rev-vdW-DF2 run on the reaction Al(CH3)3Cl* → Al(CH3)3* + Cl* on Ru(0001) (remark: this method missed its lab check; a bond is so stretched that an adsorbate may be little more than its pieces; the barrier may be far too high, as the path may not begin at the reactant's lowest pose; further bonds break past the saddle) finished: Ea from the adsorbed reactant = 1.59 eV
r2SCAN+rVV10//rev-vdW-DF2 run on SiF(a) → F(a) + Si(a) dissociation step on the Mo(110) facet (remark: the same calculation in rev-vdW-DF2 missed its lab check) finished: Ea from the adsorbed reactant = 1.20 eV